Computed values

Within r2SCAN meta-GGA, Pd2CuAg5 in P4/mmm is found to have a modulus of rigidity (G) of 35 GPa and a Young modulus of 95 GPa.
Within r2SCAN meta-GGA, Sr2AgO2Cl in R-3m is found to have a modulus of rigidity (G) of 19 GPa and a Young modulus of 50 GPa.
Within r2SCAN meta-GGA, ScOF in Fddd is found to have a modulus of rigidity (G) of 74.7 GPa and a Young modulus of 195 GPa.
LaSi2P2N7 in Pmn2_1 was studied in r2SCAN meta-GGA, where its modulus of rigidity (G) equals 82 GPa and its Young modulus equals 193 GPa.
rock-salt calcium monoselenide was studied in r2SCAN meta-GGA, where its modulus of rigidity (G) equals 36 GPa and its Young modulus equals 88 GPa.
Within r2SCAN meta-GGA, LiPN2 in I-42d is found to have a modulus of rigidity (G) of 107 GPa and a Young modulus of 258 GPa.
chalcopyrite BeCN2 in I-42d was studied in r2SCAN meta-GGA, where its modulus of rigidity (G) equals 308 GPa and its Young modulus equals 706 GPa.
Within PBE in a virtual crystal, W–18Mo–2Re strained −0.5% glide, +1% normal is found to have a modulus of rigidity of 156 GPa, a tetragonal shear constant C′ of 167 GPa and a Peierls stress of 1.18 GPa.
neodymium dititanate pyrochlore was studied in r2SCAN meta-GGA, where its modulus of rigidity (G) equals 103 GPa and its Young modulus equals 264 GPa.
Within r2SCAN meta-GGA, AcBO3 in P2_1/m is found to have a modulus of rigidity (G) of 43 GPa and a Young modulus of 113 GPa.
La3CuSiS7 in P63 was studied in r2SCAN meta-GGA, where its modulus of rigidity (G) equals 35 GPa and its Young modulus equals 89 GPa.
rhombohedral calcium monouranate was studied in r2SCAN meta-GGA, where its modulus of rigidity (G) equals 67 GPa and its Young modulus equals 175 GPa.
thorium nitride fluoride in F-43m was studied in r2SCAN meta-GGA, where its modulus of rigidity (G) equals 73.9 GPa and its Young modulus equals 194 GPa.
Within r2SCAN meta-GGA, Ni3B12S8 in R-3m is found to have a modulus of rigidity (G) of 68 GPa and a Young modulus of 172 GPa.
BaLu2NiO5 in P4/mbm was studied in r2SCAN meta-GGA, where its modulus of rigidity (G) equals 87 GPa and its Young modulus equals 222 GPa.
dipotassium sulfide in Fm-3m was studied in r2SCAN meta-GGA, where its modulus of rigidity (G) equals 10 GPa and its Young modulus equals 25 GPa.